V_Ta in a-Ta50N32O18, mean of the per-site values by DFT (r2SCAN) (remark: not checked against measurements; a learned potential made the glass; sites were chosen for an easy hop of the host's atom) => activation barrier for an adjacent Ta atom to fill the vacancy 1.49 eV
a vacancy of Ta in amorphous TaB2, mean over sites by RPBE on r2SCAN geometries (remark: not checked against measurements; a learned potential made the glass; sites were chosen for an easy hop of the host's atom) => activation barrier for an adjacent Ta atom to fill the vacancy 1.83 eV